First-principles data

Calculations on a surface Ta atom (bonded to 5 N, and to Co of the adsorbate; 0.6 Å below the adsorbate-free surface's top heavy atom; one of 2 alike) beside intact adsorbed CoCp2 on distorted form of the adsorbate-free c-TaN(100) surface (coverage 0.65 × 10¹⁴ cm⁻²) with RPBE ΔSCF on r2SCAN+rVV10 geometries (remark: its lab check passed, but had no case like this; the thin slab distorts; the surface is metastable, as it has a lower form; partly dissociated, with a bond stretched by over 18%; the slab is probably too thin, so it may be 0.4 eV off) yield a ΔBE(Ta 4f7/2) vs. the substrate peak of -0.21 eV.